DFT results

CaP [P-62m] by r2SCAN => magnetic moment 0.00 μB/atom